Computed values

Q: What does MACE-MPA-0 (machine-learned potential) give for Ni5Pd2Co2(100) (space group #12) (film 10.2 angstroms in thickness)?
A: The E_surf is 2.68 J/m^2.

Task: estimate the HSE06 hybrid DFT result for the (001) surface of PbF3 (space group Fm-3m) (9.0 Å film).
Answer: computed energy band gap 4.09 eV

Task: estimate the r2SCAN meta-GGA result for a carbon substitutional on oxygen in cubic TiSrO3 (1 of 24 replaced).
Answer: ΔE_sub 8.71 eV

Q: What does GGA-PBEsol give for Al2Co2Ti (space group #139)?
A: The density of states N(E) averaged over approximately EF ± 0.4 eV is 0.936 states/eV per atom, the degree of spin polarisation around EF is -28.98 % and the largest single-site spin moment (m_max) is 1.315 Bohr magnetons.

Task: estimate the PBEsol+D3(BJ) result for an isolated sheet of SbSeCl (space group #12) (1L).
Answer: computed energy band gap 1.24 eV

Task: estimate the HSE06 hybrid DFT result for OsLaRb2O6(110) (space group #225) (film 6.0 angstroms in thickness).
Answer: density of states N(E) averaged over approximately EF ± 0.2 eV 0.403 states/eV per atom

Task: estimate the r2SCAN meta-GGA result for a potassium substitutional on barium (3-fold site) in Ba4O3 (space group #166) (1 of 16 replaced).
Answer: density of states N(E) averaged over approximately EF ± 0.4 eV 0.335 states/eV per atom

Task: estimate the DFT-LDA result for NaIO3(100) (space group #62) (film 6.4 angstroms in thickness).
Answer: E_vac − E_VBM 6.95 eV

Q: What does MACE-MPA-0 (machine-learned potential) give for GaNiZr4 (space group #124)?
A: The bulk modulus B0 is 108 GPa.

Q: What does HSEsol give for Sn2BaGe2(100) (space group #139) (film 9.8 angstroms in thickness)?
A: The computed energy band gap is 0.00 eV.

Task: estimate the PBEsol+D3(BJ) result for S substituting for Se in Sb2Se2Te (space group R-3m) (1 in 14).
Answer: computed largest energy gap near the Fermi level 0.389 eV and computed HOMO-LUMO gap 0.389 eV

Q: What does r2SCAN meta-GGA give for a lead substitutional on zinc in wurtzite-stannite ZnCu2SiS4 (1 of 4 replaced)?
A: The ΔE_sub is 1.42 eV.